formula; symmetry; case; theory; remark; E_f [eV/atom]; experimental value
V6AlP; Pm-3; -; PBE; -; -0.38; -
SnTiSe2Te2; P3m1, no. 156; -; rev-vdW-DF2; -; -0.42; -
TiMo5N6; C2/m, no. 12; -; rVV10; doubtful: it includes the strain energy of another functional's geometry; -0.62; -
Pb2HfTiO6; Pmm2, no. 25; -; RPBE; doubtful: it includes the strain energy of another functional's geometry; -2.22; -
PbSrTi2O6; P4mm, no. 99; -; PBEsol; doubtful: it includes the strain energy of another functional's geometry; -2.78; -
Bi2Ga4Se6Te3; -; atomically thin sheet; MACE-MPA-0 (machine-learned potential); -; -0.33; -
GeWS2Te2; P3m1, no. 156; -; rev-vdW-DF2; -; -0.18; -
TaNbVN3; Amm2, no. 38; -; SevenNet-0 (machine-learned potential); -; -0.94; -
Ti3PtGe4; Pm; -; PBE; -; -0.44; -
Li2Co12P7; P-6, no. 174; -; PBE; -; -0.65; -
Pt2NiCu3; P-3m1, no. 164; -; PBE; -; -0.06; -
α-PbO2-type GeO2; -; -; PBEsol; -; -1.61; GeO2 (phase not stated): formation enthalpy -580 kJ/mol (298 K)
CuPt-ordered InAs0.5Sb0.5; R3m, no. 160; -; rSCAN; doubtful: it includes the strain energy of another functional's geometry; -0.28; -
ZrNbHf2Si4; Pmmm, no. 47; -; PET-OMat-S (machine-learned potential); -; -0.45; -
Pb4SnS3Te2; I4mm; -; SevenNet-l3i5 (machine-learned potential); -; -0.42; -
RuSi; Fm-3m, no. 225; -; PET-OMAD-S (machine-learned potential); -; -0.03; RuSi (phase not stated): formation enthalpy -67 kJ/mol (298 K)